According to DFT-r2SCAN, Cu2SnP2 (space group I-42d) has a reflectance at 589 nm of 47.83 %, a refractive index at 589 nm of 4.899, an extinction coefficient at 589 nm of 1.663, a refractive index at 193 nm of 1.547 and an extinction coefficient at 193 nm of 2.249.
According to DFT-PBEsol, MgGeN2 (space group R-3m) (+1% uniaxial strain along [1-100]) has an energy relative to the unstrained cell of 1.054 meV/atom and a uniaxial stress, positive in tension of 3.996 GPa.
According to DFT-r2SCAN, Ti7CoCu8 (space group Pmm2) (+3% uniaxial strain along [001], other dimensions held) has a density of states within about 0.4 eV of the Fermi level of 0.624 states/eV per atom, an energy relative to the unstrained cell of 6.315 meV/atom and a uniaxial stress, positive in tension of 5.157 GPa.
Experiment gives unstrained CdS (wurtzite, zincblende) a band gap of 2.42 eV (300 K, direct). According to DFT-HSE06, rock-salt cadmium(II) sulfide ((111) in-plane biaxial strain of +1.2%) has a theoretical band gap of 1.19 eV.
At the SevenNet-0 (machine-learned potential) level, Zn2SnSe4 (space group I-42m) shows a lowest optical phonon at the zone centre (negative if imaginary) of 65.55 cm⁻¹.
According to DFT-HSE06, Ti2Co3NiSiGe3 (space group P1) (-2% uniaxial strain along [100]) has a theoretical band gap of 0.00 eV.
According to AM05, AgAuCdSiS4 (space group I-4) has a hole mass (harmonic mean over directions) of 0.804 m_e.
At the DD-RSH-CAM+SOC level, Ba3SrSn2O6 (space group P-3m1) shows a theoretical smallest direct gap of 3.711 eV.
According to DFT-r2SCAN, ZrPdAuIn (space group F-43m) ((111) in-plane biaxial strain of -1%) has a lattice constant a of 6.654 Å, a density of 11.49 g/cm³, a mean distance to the nearest neighbour of 2.867 Å, a shortest distance from Zr to its first shell of neighbours of 2.868 Å, a longest distance from Zr to its first shell of neighbours of 2.921 Å and a strain normal to the (111) plane of 0.914 %.
According to DFT-r2SCAN, AuNi2Sn2 (space group Pmma) has a density of 11.01 g/cm³, a mean distance to the nearest neighbour of 2.613 Å, a lattice constant a of 5.437 Å, a lattice constant b of 4.210 Å, a lattice constant c of 7.272 Å and a mean distance from the Ni site to its first shell of neighbours of 2.694 Å.
At the HSE06+D3 level, GeBr3 (space group R-3) shows a volume of 38.6 Å³ per atom.
According to DFT-r2SCAN, ZrTiVS6 (space group Cm) (remark: doubtful: it includes the strain energy of another functional's geometry) has a formation energy of -1.41 eV per atom.
At the r2SCAN+rVV10 level, SnS3 (space group P2_1/m) (1.5 GPa) shows an onset of strong absorption (10 per μm) of 1.068 eV, a reflectance at 589 nm of 40.84 %, a refractive index at 589 nm of 3.363, an extinction coefficient at 589 nm of 1.924, a refractive index at 193 nm of 1.747 and an extinction coefficient at 193 nm of 1.812.
According to DFT-HSE06, Ta8Ru3In (space group P4/mmm) has a density of states within about 0.4 eV of the Fermi level of 0.643 states/eV per atom.
At the DFT-HSE06 level, CaTiCl6 (space group R-3) shows a theoretical smallest direct gap of 3.384 eV and a median energy of the optical transitions of 7.848 eV.
According to DFT-r2SCAN, Mo3C2 (space group Cmcm) (on the lattice of Fe3C2) has a density of states within about 0.2 eV of the Fermi level of 0.326 states/eV per atom, a shear modulus (Hill average) of 294.5 GPa, a Young's modulus (Hill average) of 796.6 GPa, a Poisson's ratio (Hill average) of 0.353, a longitudinal speed of sound in a polycrystal of 10.40 km/s and a transverse speed of sound in a polycrystal of 4.964 km/s.
According to DFT-HSE06, NiWSb2 (space group P6_3/mmc) has a theoretical band gap of 0.00 eV.
At the DFT-PBEsol level, NaBiS2 (sodium bismuth disulfide) (space group Cmmm) shows a formation energy of -0.77 eV per atom.
According to DFT-HSE06, BaSi7P10 (space group P1) has a theoretical band gap of 1.41 eV.
According to DFT-r2SCAN, Ag3Au3O4 (space group R-3m) (uniaxially strained by +1.2% along [0001]) has a density of states within about 0.2 eV of the Fermi level of 0.701 states/eV per atom, an energy relative to the unstrained cell of 0.252 meV/atom and a uniaxial stress, positive in tension of 0.604 GPa.
According to MACE-MPA-0 (machine-learned potential), IrAuS4 (space group P2/m) has a volume of 19.2 Å³ per atom.
According to MACE-MPA-0 (machine-learned potential), RuTi3Al4 (space group P4/mmm) has a lowest optical phonon at the zone centre (negative if imaginary) of 86.39 cm⁻¹.
At the HSE06+D3(BJ) level, HfZr2STe5 (space group Cm) ((001) in-plane biaxial strain of -0.5%) shows a theoretical band gap of 0.00 eV.
According to DFT-PBEsol, Ag6PO5Br (space group F-43m) (remark: without LO-TO splitting) has a highest zone-center phonon of 943 cm⁻¹.